First-principles data

According to HSE06, CuHgCo2S4 (P2/m, #10) (remark: doubtful: it includes the strain energy of another functional's geometry) has a formation energy referenced to the R-3m phases of HgCoS2 and CuCoS2 of 43.67 meV atom⁻¹.